Computed values

orthorhombic Au3Ag4 (010) surface [Immm], 10.2 Å film / r²SCAN / surface energy: 1.05 J/m2
Y6C2PS3 [C2/m], (010) surface, 5.6 Å film / HSE12 (remark: doubtful: it includes the strain energy of another functional's geometry) / surface energy: 2.00 J/m2
tetragonal ordered LiBr0.5I0.5 (110) surface [I-42d], 4.3 Å film / HSE06 / surface energy: 0.12 J/m2
monoclinic Au3O4 (001) surface [P2_1/c], 8.1 Å film / r²SCAN / surface energy: 1.34 J/m2
trigonal Li2NbF6 (10-10) surface [P-31m], 12.8 Å film / PET-MAD-S 1.6 (machine-learned potential) / surface energy: 0.39 J/m2
WTi2VC4 [R3m], (11-20) surface, 4.5 Å film / HSE12s (remark: doubtful: it includes the strain energy of another functional's geometry) / surface energy: 3.66 J/m2
tetragonal SrMg2Y (110) surface [P4/mmm], 8.4 Å film / MACE-MPA-0 (machine-learned potential) / surface energy: 0.57 J/m2
monoclinic InAl2As3 (010) surface [Cc], 6.2 Å film / HSE03 (remark: doubtful: it includes the strain energy of another functional's geometry) / surface energy: 0.72 J/m2
tetragonal Mg2IrSi2 (100) surface [P4/mbm], 15.5 Å film / HSE06 (remark: doubtful: it includes the strain energy of another functional's geometry) / surface energy: 1.81 J/m2
orthorhombic SrMgAu (001) surface [Pnma], 8.9 Å film / MS1 (remark: doubtful: it includes the strain energy of another functional's geometry) / surface energy: 0.67 J/m2
rhombohedral FeRh4Si2 (10-11) surface [R-3m], 6.9 Å film / GGA-PBEsol / surface energy: 2.22 J/m2
monoclinic NiAgZn4 (100) surface [C2/m], 4.3 Å film / GGA-PBEsol / surface energy: 1.20 J/m2
tetragonal Ti4AuIn3 (110) surface [P4/mmm], 6.2 Å film / r²SCAN / surface energy: 1.41 J/m2
monoclinic KGeF2Cl (010) surface [P2_1/m], 11.7 Å film / r²SCAN / surface energy: 0.16 J/m2
rhombohedral ordered Cd0.6Zn0.4S0.2Se0.8 (11-20) surface [R3m], 8.3 Å film / HSE06 / surface energy: 0.30 J/m2
NiCu2Al2 [Cm], (010) surface, 7.1 Å film / HSE06 (remark: doubtful: it includes the strain energy of another functional's geometry) / surface energy: 1.74 J/m2